wurtzite cadmium telluride in #186, +2% equibiaxial strain in (11-20) | PBEsol | strain energy Es 4.942 meV/atom | mean in-plane stress σ∥ (positive = tensile) 1.259 GPa
magnesium zinc oxide Mg2ZnO3 in #164, -2.4% equibiaxial strain in (0001) | MACE-MPA-0 (machine-learned potential) | strain energy Es 12.77 meV/atom | mean in-plane stress σ∥ (positive = tensile) -8.961 GPa
GaSe, sheet, +1% biaxial strain in its plane | LDA | strain energy Es 1.775 meV/atom | average in-plane stress (tensile positive) 0.921 N/m
W2MoSi6 in C222, -1% uniaxial strain along [001] | WC (remark: doubtful: it includes the strain energy of another functional's geometry) | strain energy Es 1.623 meV/atom
Ni2PClBr2, sheet, -1.5% uniaxial strain in its plane, at right angles to a shortest lattice vector | PBEsol (remark: doubtful) | strain energy Es 1.492 meV/atom
GaAl4As5 in Imm2, -0.5% uniaxial strain along [001] | PBE | strain energy Es 0.136 meV/atom | σ (uniaxial, tension positive) -0.366 GPa
rutile hafnia in #136, under uniaxial strain of +1.2% in the [100] direction | PBEsol | strain energy Es 0.703 meV/atom | σ (uniaxial, tension positive) 1.656 GPa
Fe3Co2Ni in P-3m1, +1.5% biaxial strain in the (0001) plane | PBEsol (remark: doubtful) | strain energy Es 6.191 meV/atom
scandium indium aluminum nitride ScInAl2N4 in #82, +2.4% strain along [001], no Poisson relaxation | PET-OMAD-S (machine-learned potential) | strain energy Es 4.540 meV/atom | σ (uniaxial, tension positive) 4.825 GPa
Ag2CuSn in Pm, +2.4% biaxial strain in the (001) plane | SevenNet-0 (machine-learned potential) | strain energy Es 3.888 meV/atom | mean in-plane stress σ∥ (positive = tensile) 1.492 GPa
lead titanium tin oxide Pb2TiSnO6 in #107, -1.5% biaxial strain in (001), no Poisson relaxation | PBEsol | strain energy Es 7.381 meV/atom | mean in-plane stress σ∥ (positive = tensile) -5.998 GPa
SiMo4Ge7 in #6, +1% biaxial strain in (001), no Poisson relaxation | PET-OMAD-S (machine-learned potential) | strain energy Es 3.690 meV/atom | mean in-plane stress σ∥ (positive = tensile) 3.788 GPa